Computed values

compound  space group  case  theory  remark  result
Zr4C3P  P63/mmc  Ta_{Zr} center (6-fold site), sublattice concentration 1/24  r2SCAN+SOC  -  electronic density of states near the Fermi level (within about 0.4 eV) 0.199 states/eV per atom
Zr4CuC2  Cmcm  neutral Cu_{Zr} center (next to 3 C), vs. pure elements, 28 atoms/cell  HSE06 hybrid DFT  doubtful: it includes the strain energy of another functional's geometry  formation energy E_f 3.12 eV
EuCu3Mn4O12  Im-3  Ga substituting for Mn, 1 in 8  DFT (PBEsol)  not the ground state  energy of substitution 0.01 eV
TiSnS2Se2  Imm2  Sb substituting for Ti, 1 in 6  r2SCAN meta-GGA  -  cell length a 7.214 Å; lattice parameter b 7.538 Å; lattice constant c 10.63 Å; average bond length at the dopant site (6 nearest neighbors) 2.616 Å; ΔV_atom/V_atom 1.574 %
Cu2Sb-type MnAlGe  P4/nmm  -  PBEsol+DMFT  -  largest paramagnetic-state d-shell local moment at long times 1.789 Bohr magnetons; max. instantaneous d moment 2.481 Bohr magnetons
PdAgO2  P2/m  (001) surface, 14.0 Å film  MACE-MPA-0+D3(BJ) (machine-learned potential)  -  surface formation energy 0.95 J m-2
SrTaF7  P21/m  (010) facet, 7.2 Å thick film  PET-MAD-S 1.6+D3(BJ) (machine-learned potential)  -  surface formation energy 0.40 J m-2
V5S8  C2/m  Zr_{V} center (site 1 of 3), sublattice concentration 1/10  DFT (PBEsol)  doubtful: the moment doesn't fit the electron count, so bands are partly filled on this k-mesh  calculated gap between the highest occupied and lowest unoccupied levels 0.000 eV
Sr2CaPt6PdB2  P-1  neutral V_{Sr} center, vs. pure elements, 36 atoms/cell  PET-MAD-S 1.6 (machine-learned potential)  -  formation energy E_f 2.21 eV
CdZn5SSe5  Cm  -  M08-SO  -  calculated largest eigenvalue gap in the neighborhood of the Fermi level 4.187 eV; calculated gap between the highest occupied and lowest unoccupied levels 4.187 eV
ScNbRuRh  F-43m  (110) facet, 11.2 Å thick film  r2SCAN meta-GGA  -  E_vac − EF 4.22 eV
Y2NiCuC  P4/mmm  neutral V_{Cu} center, 30-atom simulation cell  AM05  -  electronic density of states near the Fermi level (within about 0.4 eV) 0.645 states/eV per atom
Hf3RuPd2  -  thin (110)-oriented layer, ~9 Å thick, outermost Pd replaced by Rh  r2SCAN meta-GGA  -  electronic density of states near the Fermi level (within about 0.2 eV) 0.545 states/eV per atom
TiWSi  Pnma  neutral V_{Ti} center, 24-atom simulation cell  DFT (PBEsol)  -  electronic density of states near the Fermi level (within about 0.4 eV) 0.417 states/eV per atom
Rh8Al7Sb  Fd-3m  two widely spaced dopants  HSEsol  doubtful: it includes the strain energy of another functional's geometry  E(pair) − E(isolated defects) -0.122 eV
WAgCu  -  thin (100)-oriented layer, ~11 Å thick  r2SCAN meta-GGA  -  electronic density of states near the Fermi level (within about 0.2 eV) 0.590 states/eV per atom